Calculated properties

Crystal & Space group & Functional & Result & expt. \\
\hline
Be4OF6 & P6mm & r2SCAN+rVV10 & computed minimum direct band gap 9.06 eV & - \\
BaFe2Ti2O8 & C2/m & r2SCAN+U & computed minimum direct band gap 2.63 eV & - \\
LaNO2Th & P3m1 & DFT-HSE06 & computed minimum direct band gap 3.83 eV & - \\
BaBiO(BO3) & C2/m & DFT-HSE06 & computed minimum direct band gap 3.90 eV & - \\
Al2Ba2O5 & C2/m & DFT-r2SCAN & computed minimum direct band gap 4.09 eV & - \\
BaO4Sb2 & C2/c & DFT-r2SCAN & computed minimum direct band gap 2.70 eV & - \\
CuGaGeS4 & I-4 & DFT-HSE06 & computed minimum direct band gap 2.76 eV & - \\
F3MnNa & P1 & DFT-r2SCAN & computed minimum direct band gap 2.64 eV & - \\
AgKS2 & P4/mbm & HSEsol & computed minimum direct band gap 1.95 eV; mass per unit volume 3.63 g/cm3; formation energy with respect to competing phases 165 meV/atom & - \\
HgO2Tl2 & C2/m & r2SCAN+rVV10 & computed minimum direct band gap 1.47 eV & - \\
MgIn2S4 & R-3m & DFT-HSE06 & computed minimum direct band gap 2.06 eV; mass per unit volume 3.60 g/cm3 & MgIn2S4 (spinel, Fd-3m): density 4.132 g/cm³ (X-ray density) \\
Li4O5Se & C2/c & DFT-HSE06 & computed minimum direct band gap 5.10 eV; mass per unit volume 3.22 g/cm3; formation energy with respect to competing phases -20 meV/atom & - \\
AgBr & P3m1 & DFT-HSE06 & computed minimum direct band gap 0.40 eV; mass per unit volume 5.14 g/cm3; formation energy with respect to competing phases 69 meV/atom & AgBr (NaCl structure, Fm-3m): density 6.5 g/cm³; AgBr (phase not stated): smallest direct gap 4.44 eV (4.2 K, exciton peak plus binding energy, optical absorption) \\
Cl9Cs3Fe2 & C2/m & r2SCAN+U+rVV10 & computed minimum direct band gap 2.25 eV & - \\
(CH4O)(Cl2) & P21 & r2SCAN+D4 & computed minimum direct band gap 3.24 eV & - \\
FeGa3 & P42/mnm & DFT-r2SCAN & computed minimum direct band gap 0.89 eV & - \\
La2O2(TeO3) & P-1 & DFT-PBE & computed minimum direct band gap 3.47 eV & - \\
BaAl2S4 & I-4 & DFT-HSE06 & computed minimum direct band gap 5.03 eV; mass per unit volume 2.86 g/cm3; formation energy with respect to competing phases 66 meV/atom & BaAl2S4 (cubic, Pa-3): band gap 4.1 eV \\
CoFe4MgO8 & R3m & r2SCAN+U & computed minimum direct band gap 1.74 eV & - \\
ordered ZrI0.5Br1.5 & P-6m2 & DFT-HSE06 & computed minimum direct band gap 1.59 eV & - \\
PtRb2Se5 & P21/m & DFT-HSE06 & computed minimum direct band gap 1.32 eV & - \\
AcO6Ra2Ta & R3 & r2SCANh & computed minimum direct band gap 5.02 eV; mass per unit volume 8.88 g/cm3; formation energy with respect to competing phases 102 meV/atom & - \\
Cu3PS4 & P-43m & HSEsol & computed minimum direct band gap 1.49 eV; mass per unit volume 4.29 g/cm3; formation energy with respect to competing phases 46 meV/atom & - \\
RbPaS3 & Cmcm & DFT-HSE06 & computed minimum direct band gap 2.57 eV & - \\
LiNaO & P213 & DFT-HSE06 & computed minimum direct band gap 4.32 eV & - \\
FK & Fm-3m & DFT-HSE06 & computed minimum direct band gap 8.10 eV; mass per unit volume 2.49 g/cm3; formation energy with respect to competing phases -583 meV/atom & band gap 10.8 eV, density 2.48 g/cm³ (NaCl type, 293 K) \\
CuN2Nb & R-3m & DFT-HSE06 & computed minimum direct band gap 1.46 eV & - \\
LiSe2Y & P3m1 & DFT-HSE06 & computed minimum direct band gap 3.76 eV; mass per unit volume 4.17 g/cm3 & - \\
Bi7F5O6S2 & Cm & r2SCAN+rVV10 & computed minimum direct band gap 1.10 eV & - \\
hexagonal H3LuO3 & - & DFT-HSE06 & computed minimum direct band gap 5.49 eV & - \\
AsIO6 & R-3 & DFT-HSE06 & computed minimum direct band gap 2.91 eV & - \\
Cu3LuS3 & R-3 & DFT-HSE06 & computed minimum direct band gap 2.46 eV; mass per unit volume 6.28 g/cm3; formation energy with respect to competing phases -3 meV/atom & Cu3LuS3 (trigonal, P-3): band gap 1.5 eV (thermal gap from conductivity), density 6.44 g/cm³ (direct density measurement) \\